Simulation summary

one Zr adatom on free-standing monolayer 1H-MoS2 with a 21.8° pentagon/heptagon tilt grain boundary (Mo-Mo bonded), adsorption minimum, periodically repeated 120-atom sheet | r2SCAN+rVV10 (remark: the cell has a second, opposite boundary) | highest occupied molecular orbital (HOMO) energy with respect to the vacuum on the atom's side of the sheet -5.25 eV | LUMO energy relative to the vacuum level on the atom's side -4.97 eV
Sc adatom on free-standing O-doped 1H-MoSe2 monolayer (one upper-face Se replaced by O), deposited from above, final relaxed position, 81 atoms in the periodic sheet | r2SCAN+rVV10 | highest occupied molecular orbital (HOMO) energy with respect to the vacuum on the atom's side of the sheet -4.04 eV | LUMO energy relative to the vacuum level on the atom's side -3.76 eV